{"formula": "scheelite-type YVO4", "sg": "I41/a", "case": "Ti substituting for V, 1 in 4", "xc": "v2-sregTM", "net spin moment of the cell [μB]": 1, "largest spin moment on one atom [μB]": 0.159}
{"formula": "rhombohedral CuO₂Sc", "case": "Rh replacing Cu, 1 in 13", "xc": "DFT (LDA)", "remark": "doubtful", "net spin moment of the cell [μB]": 0.237, "largest spin moment on one atom [μB]": 0.183}
{"formula": "Ga2BiSbO8", "sg": "Cmmm", "case": "neutral Ga-on-Bi antisite, 48-atom cell", "xc": "r2SCAN+D4", "net spin moment of the cell [μB]": 1.999, "largest spin moment on one atom [μB]": 0.688}
{"formula": "orthorhombic AgK₂Sb", "sg": "Cmcm", "case": "Cd replacing Ag, 1 in 8", "xc": "r2SCAN+D4", "remark": "doubtful", "net spin moment of the cell [μB]": 0.499, "largest spin moment on one atom [μB]": 0.042}
{"formula": "ramsdellite TiO2", "sg": "Pnma", "case": "Gd substituting for Ti, 1 in 8", "xc": "TM", "net spin moment of the cell [μB]": 6, "largest spin moment on one atom [μB]": 6.569}
{"formula": "tetragonal ordered Hg₀.₅Zn₀.₅Se₀.₇₅Te₀.₂₅", "sg": "P4̄m2", "case": "neutral Zn-on-Se antisite (next to 4 Zn), 32-atom cell", "xc": "vdW-DF2", "remark": "doubtful: the moment doesn't fit the electron count, so bands are partly filled on this k-mesh", "net spin moment of the cell [μB]": 0.551, "largest spin moment on one atom [μB]": 0.052}
{"formula": "orthorhombic CaO₃V", "case": "Bi replacing Ca, 1 in 8", "xc": "DFT-r2SCAN", "remark": "doubtful: the cells may be in different spin or electronic states, so their differences needn't come from the stated change", "net spin moment of the cell [μB]": 9}
{"formula": "triclinic B₂Co₂O₅", "sg": "P1̄", "case": "Al replacing Co (site 2 of 2), 1 in 8", "xc": "N12", "net spin moment of the cell [μB]": 20, "largest spin moment on one atom [μB]": 2.541}
{"formula": "orthorhombic ordered Ga₀.₇₅Al₀.₂₅N", "sg": "Fmm2", "case": "neutral N vacancy (site 1 of 4), 32-atom cell", "xc": "DFT-PBEsol", "remark": "doubtful: the moment doesn't fit the electron count, so bands are partly filled on this k-mesh", "net spin moment of the cell [μB]": 0.704, "largest spin moment on one atom [μB]": 0.069}
{"formula": "rhombohedral ordered In₀.₂Ga₀.₆Al₀.₂N", "sg": "R3m", "case": "neutral N vacancy (site 3 of 5), 40-atom cell", "xc": "DFT-r2SCAN", "remark": "doubtful", "net spin moment of the cell [μB]": 0.250, "largest spin moment on one atom [μB]": 0.016}
{"formula": "cubic BiSb₃Y₄", "sg": "Pm3̄m", "case": "neutral Y vacancy (next to 6 Sb), 32-atom cell", "xc": "AM05", "remark": "doubtful", "net spin moment of the cell [μB]": 0.331, "largest spin moment on one atom [μB]": 0.015}
{"formula": "rhombohedral Al₂InP₃", "sg": "R3", "case": "neutral P vacancy (site 4 of 4), 48-atom cell", "xc": "r2SCAN+D3(BJ)-ATM", "net spin moment of the cell [μB]": 1, "largest spin moment on one atom [μB]": 0.082}
{"formula": "AtCaF", "case": "Sb replacing Ca in a sheet, 1 in 8", "xc": "DFT-r2SCAN", "net spin moment of the cell [μB]": 1, "largest spin moment on one atom [μB]": 0.560}
{"formula": "monoclinic EuO₄P", "case": "neutral native Eu interstitial, 24-atom cell", "xc": "HSE12s", "net spin moment of the cell [μB]": 33, "largest spin moment on one atom [μB]": 6.818}
{"formula": "tetragonal Ba₂CoCu₂O₂S₂", "sg": "I4/mmm", "case": "neutral He in an interstitial position, 36-atom cell", "xc": "DFT-HSE06", "remark": "doubtful: the run may have ended in a false, metastable or unconverged electronic or spin state", "net spin moment of the cell [μB]": 8}
{"formula": "monoclinic Cl₂Ni₃O₁₀Se₄", "sg": "C2/m", "case": "Fe replacing Ni (site 1 of 2), 16.7% Fe", "xc": "DFT-PBEsol", "remark": "not the ground state", "net spin moment of the cell [μB]": 14, "largest spin moment on one atom [μB]": 3.547}
{"formula": "tetragonal AlNbO₆Sr₂", "sg": "I4/m", "case": "As replacing O (site 1 of 2), 1 in 24", "xc": "DFT-PBEsol", "net spin moment of the cell [μB]": 1, "largest spin moment on one atom [μB]": 0.319}
{"formula": "monoclinic CdMg₃Se₆Zn₂", "sg": "Cm", "case": "neutral Mg vacancy (site 2 of 3), 36-atom cell", "xc": "PBEsol+D3(BJ)", "remark": "doubtful: the moment doesn't fit the electron count, so bands are partly filled on this k-mesh", "net spin moment of the cell [μB]": 1.63, "largest spin moment on one atom [μB]": 0.224}
{"formula": "tetragonal Al₂Se₄Zn", "sg": "P4̄2m", "case": "neutral Al vacancy, 56-atom cell", "xc": "DFT (LDA)", "net spin moment of the cell [μB]": 1, "largest spin moment on one atom [μB]": 0.437}
{"formula": "ferroelectric LiO₃Ta", "sg": "R3c", "case": "Nb replacing Li, 1 in 8", "xc": "DFT-PBEsol", "net spin moment of the cell [μB]": 2, "largest spin moment on one atom [μB]": 0.734}
{"formula": "zircon-type HfO₄Si", "case": "vanadium replacing Hf, 12.5% V", "xc": "DFT-r2SCAN", "net spin moment of the cell [μB]": 1, "largest spin moment on one atom [μB]": 0.967}
{"formula": "triclinic Cd₃S₄Se₂Zn₃", "sg": "P1", "case": "neutral Cd vacancy (next to 2 S and 2 Se), 36-atom cell", "xc": "DFT-r2SCAN", "remark": "doubtful: the moment doesn't fit the electron count, so bands are partly filled on this k-mesh", "net spin moment of the cell [μB]": 1.889, "largest spin moment on one atom [μB]": 0.368}
{"formula": "orthorhombic Al₂Ru", "sg": "Fddd", "case": "Ca replacing Ru, 1 in 8", "xc": "r2SCAN+D3(BJ)", "remark": "doubtful", "net spin moment of the cell [μB]": 0.222, "largest spin moment on one atom [μB]": 0.026}
{"formula": "cubic O₃RbU", "sg": "Pm3̄m", "case": "Tl replacing Rb, 1 in 7", "xc": "DFT-r2SCAN", "net spin moment of the cell [μB]": 7, "largest spin moment on one atom [μB]": 0.888}
{"formula": "tetragonal BeMgO₄Zn₂", "sg": "I4̄2m", "case": "Au replacing Mg, 1 in 4", "xc": "mBJ", "net spin moment of the cell [μB]": 1, "largest spin moment on one atom [μB]": 0.384}
{"formula": "tetragonal BaBiCaCuO₅", "sg": "P4mm", "case": "K replacing Ca, 1 in 4", "xc": "DFT-PBEsol", "remark": "doubtful", "net spin moment of the cell [μB]": 0.270}
{"formula": "orthorhombic AsCaNSr₂", "sg": "Imma", "case": "S replacing As, 1 in 6", "xc": "DFT (LDA)", "remark": "doubtful", "net spin moment of the cell [μB]": 0.007, "largest spin moment on one atom [μB]": 0.000}
{"formula": "tetragonal Al₂BInN₄", "sg": "P4̄2m", "case": "neutral Al vacancy, 64-atom cell", "xc": "MS-PBEl", "net spin moment of the cell [μB]": 3, "largest spin moment on one atom [μB]": 0.429}
{"formula": "orthorhombic B₃CsH₈", "sg": "Cmcm", "case": "neutral B vacancy (3-fold site), 72-atom cell", "xc": "DFT (LDA)", "net spin moment of the cell [μB]": 1, "largest spin moment on one atom [μB]": 0.428}
{"formula": "O1-NiO₂", "case": "Co replacing Ni, 1 in 9", "xc": "r2SCAN+rVV10", "net spin moment of the cell [μB]": 1, "largest spin moment on one atom [μB]": 0.837}
{"formula": "rhombohedral In₂Se₆Zn₃", "sg": "R3", "case": "Zr replacing In (site 2 of 2), 1 in 6", "xc": "DFT (LDA)", "remark": "doubtful", "net spin moment of the cell [μB]": 0.244, "largest spin moment on one atom [μB]": 0.111}
{"formula": "hexagonal MnN₂W", "sg": "P6₃/mmc", "case": "Cr replacing W, 1 in 8", "xc": "optPBE-vdW", "remark": "doubtful", "net spin moment of the cell [μB]": 19.25}